Simulation summary

At the DFT-PBE level, NaBiSSe (I4_1md, tetragonal) (-0.5% biaxial strain in the (110) plane) shows a cell length a of 5.817 Å, a unit-cell parameter c of 12.00 Å, a density of 5.612 g/cm³, an average nearest-neighbor distance ⟨dNN⟩ of 2.856 Å, a shortest S nearest-neighbour distance of 2.802 Å and a maximum distance from S to its first-shell neighbors of 3.018 Å.
According to DFT-PBE, SiSn (R-3m) has a cell length a of 4.233 Å, a unit-cell parameter c of 42.66 Å, a density of 4.419 g/cm³, an average nearest-neighbor distance ⟨dNN⟩ of 2.568 Å and a closest interatomic contact involving tin of 2.623 Å.
According to DFT-PBE, Y4MgZnS8 (F-43m, cubic) (at 0.5 GPa) has a cell length a of 11.07 Å, a density of 3.435 g/cm³, an average nearest-neighbor distance ⟨dNN⟩ of 2.531 Å and an avg. 1NN shell distance (S site) of 2.614 Å.
At the DFT-PBEsol level, GeSi2O6 (C2, monoclinic) (-1.6% biaxial strain in the (001) plane) shows a cell length a of 8.527 Å, a lattice constant b of 4.852 Å, a unit-cell parameter c of 5.542 Å, a density of 3.256 g/cm³, an average nearest-neighbor distance ⟨dNN⟩ of 1.638 Å and a shortest Ge nearest-neighbour distance of 1.739 Å.